Calculated properties

the reaction Ti(CH3)Cl3* → TiCl3* + CH3* on Al-terminated Al3Ti(110) by rev-vdW-DF2 (remark: this method puts whole depositions too far uphill) => reaction energy at infinite separation of the adsorbed species 0.39 eV